Simulation summary

orthorhombic BiMoO4Cl (Pca21, orthorhombic), (010) surface / band alignment in G0W0 (on r²SCAN's bands) / quasiparticle ionisation energy (IE) from G_0W_0 9.24 eV / depth of the G0W0 conduction band minimum below the vacuum level at the most stable surface 5.36 eV
monoclinic AlGeAsO6 (Pc, monoclinic), (010) surface / band alignment in G0W0 (on r²SCAN's bands) (remark: about 0.6 eV less on a face of like energy) / quasiparticle ionisation energy (IE) from G_0W_0 10.19 eV / depth of the G0W0 conduction band minimum below the vacuum level at the most stable surface 5.91 eV
rhombohedral LaTh2ON3 (R-3m, rhombohedral), (0001) surface / band alignment in G0W0 (on r²SCAN's bands) / quasiparticle ionisation energy (IE) from G_0W_0 4.21 eV / depth of the G0W0 conduction band minimum below the vacuum level at the most stable surface 1.63 eV
triclinic BiZn7O3F13 (P-1, triclinic), (4-10) surface / band alignment in G0W0 (on r²SCAN's bands) (remark: about 0.6 eV less on a face of like energy) / quasiparticle ionisation energy (IE) from G_0W_0 9.49 eV / depth of the G0W0 conduction band minimum below the vacuum level at the most stable surface 6.65 eV